## bare TiN(100), reaction C6H13S* + H2 → HexSH + H* at a full inhibitor layer of hexanethiol (bound by HexSH → C6H13S* + ½ H2; 5.6 per nm²), 1.78 nm² cell
optB88-vdW//r2SCAN+rVV10 results
remark: r2SCAN+rVV10 missed its lab check on layers' densities and losses
reaction energy (from the separated reactants to the adsorbed products): 1.12 eV
reaction energy (from the separated reactants to the separated products): 2.55 eV
desorption energy of the gaseous product: 1.43 eV

## bare Cu(111), reaction [C8H17S]* + RuO4 → [C8H17S]ORuO3* at a full inhibitor layer of 1-octanethiol (bound by OctSH → C8H17S* + ½ H2; 6.1 per nm²), 1.48 nm² cell
optB88-vdW//r2SCAN+rVV10 results
remark: not checked against measurements
reaction energy (from the separated reactants to the adsorbed products): -0.40 eV

## methylated amorphous SiO2 (a model of SiOCH), with 2.8 Si-CH3 and 1.4 OH per nm², carrying the product of O-H* + Mo(cht)(CO)3 → O-Mo(CO)3(cht·H)*, reaction Mo(CO)3(cht·H)* + H2 → MoH(CO)3* + cht·H2, in-plane cell area 1.45 nm²
optB88-vdW//r2SCAN+rVV10 results
remark: not checked against measurements; one patch of a glass that a learned potential made; the precursor's own reaction is doubtful; the slab may have a lower form
reaction energy (from the separated reactants to the adsorbed products): -0.22 eV
reaction energy (from the separated reactants to the separated products): 0.92 eV
reaction energy (from the separated reactants to the separated products, with the surface annealed): 0.72 eV
desorption energy of the gaseous product: 1.15 eV

## amorphous HfO2 with 6.7 OH per nm², reaction CoCp2 → Co(C5H5)* + C5H5* (CoCp2 = bis(cyclopentadienyl)cobalt), 1.19 nm² cell
r2SCAN+rVV10 results
remark: not checked against measurements; a structure isn't fully relaxed; its electronic state is in doubt; one patch of a glass that a learned potential made
reaction energy (from the separated reactants to the adsorbed products): 0.13 eV

## 1 ML H(fcc)/Ru(0001), reaction Hf(MeCp)2Me(OMe) → Hf(MeCp)2(OMe)* + Me* (Hf(MeCp)2Me(OMe) = methoxo(methyl)bis(methylcyclopentadienyl)hafnium), in-plane cell area 1.01 nm²
rev-vdW-DF2//r2SCAN+rVV10 results
remark: not checked against measurements
reaction energy (from the separated reactants to the adsorbed products): -0.14 eV

## Mo (110), bare, reaction Si(OH)(OtBu)3 → Si(OtBu)3* + OH* (Si(OH)(OtBu)3 = tris(tert-butoxy)(hydroxy)silane) at a full inhibitor layer of aniline (bound by aniline → C6H6N* + ½ H2; 2.6 per nm²), in-plane cell area 1.54 nm²
r2SCAN+rVV10 results
remark: not checked against measurements; a product has no bond to the surface, and might desorb; other bonds change too; the inhibitors move aside, over an unknown barrier
reaction energy (from the separated reactants to the adsorbed products): 0.51 eV

## W (110), bare, reaction MoCl5 → MoCl5* (between the inhibitors) at a full inhibitor layer of FC6H4NH2 (bound by FC6H4NH2 → C6H5NF* + ½ H2; 2.7 per nm²), in-plane cell area 1.48 nm²
r2SCAN+rVV10 results
remark: not checked against measurements; the inhibitors move aside, over an unknown barrier
reaction energy (from the separated reactants to the adsorbed products): -3.15 eV

## Co (0001), bare, reaction MoO2Cl2 → MoO2Cl* + Cl* at a full inhibitor layer of butylphosphonic acid (bound by BuPO3H2 → PC4H10O3* + ½ H2; 5.4 per nm²), in-plane cell area 1.47 nm²
r2SCAN+rVV10 results
remark: not checked against measurements; the inhibitors move aside, over an unknown barrier
reaction energy (from the separated reactants to the adsorbed products): 1.31 eV

## amorphous MoO3 with 4.1 OH per nm² (a model of molybdenum's native oxide), reaction MoCl5 → MoCl4* + Cl* at a full inhibitor layer of (dimethylamino)trimethylsilane (bound by SiMe3(NMe2) + H* → SiC3H9* + C2H7N; 2.7 per nm²), 1.46 nm² cell
HSE06-D3(BJ)//r2SCAN+rVV10 results
remark: not checked against measurements; a product has no bond to the surface, and might desorb; an electron may have moved between the precursor and the surface; its electronic state is in doubt; may be too low, as electrons probably enter the slab's coarsely sampled conduction band; one patch of a glass that a learned potential made
reaction energy (from the separated reactants to the adsorbed products): -0.63 eV

## bare TaN(100), cubic phase, distorted, reaction Hf(NEtMe)4 → C12H31HfN4* + H* (by C-H scission, on the surface's metal atoms; Hf(NEtMe)4 = tetrakis(ethylmethylamido)hafnium), in-plane cell area 1.54 nm²
rev-vdW-DF2//r2SCAN+rVV10 results
remark: not checked against measurements; a structure isn't fully relaxed; its electronic state is in doubt; the ideal slab's distortion is peculiar to this cell
reaction energy (from the separated reactants to the adsorbed products, with the surface annealed): -3.66 eV